Calculated properties

r2SCAN meta-GGA run on substitutional Ti on Ru sites at the RuAl(110)/TaN(0001) interface (WC-type TaN, Ta-terminated), solute coverage 1 atom per 1.51 nm², 6:10 coincidence cell, 24.7° rotation, TaN strained 1.6% and -0.5% (remark: not checked against measurements; an idealized interface, with no sites tried inside the TaN; its electronic state is unsure; the host has moments that may be an artifact; the conductor would break within itself first) finished: free-surface segregation energy from a substitutional site in bulk RuAl (negative if bound) (solute on the RuAl fracture surface) = -0.91 eV
r2SCAN ΔSCF on r2SCAN+rVV10 geometries run on OCH3-terminated α-cristobalite SiO2(101) (4.9 OCH3/nm²), surface C atom (bonded to 3 H, and to C of the adsorbate; 0.2 Å above the adsorbate-free surface's top heavy atom) beside reacted CO (turned into C2H3O (with CH3 from the slab, on O)), adsorbate coverage of 0.61 per nm² (remark: its lab check passed, but had no case like this; other products may be lower) finished: core-level C 1s binding energy (from the vacuum level of the adsorbate-free surface, calibrated to one measured line) = 289.89 eV
r2SCAN meta-GGA run on Ta2N (P-31m, no. 162), He trapped at a vacancy of N, most stable of the nonequivalent N vacancy sites, He neighboring 3 Ta finished: vibrational energy ħω of He in the fixed host (lowest of three modes) = 43 meV, vibrational energy ħω of He in the fixed host (middle of three modes) = 84 meV, vibrational energy ħω of He in the fixed host (highest of three modes) = 84 meV
binary-encounter-Bethe (BEB) theory on G0W0 levels//ωB97X-D3(BJ) run on gaseous NbO(OH)2, name: dihydroxooxoniobium (remark: not checked against measurements) finished: total electron-impact ionization cross section at 8 eV = 0.00511 Å², total electron-impact ionization cross section at 10 eV = 0.218 Å², total electron-impact ionization cross section at 12 eV = 0.433 Å², total electron-impact ionization cross section at 15 eV = 1.65 Å², total electron-impact ionization cross section at 20 eV = 3.81 Å², total electron-impact ionization cross section at 30 eV = 6.81 Å²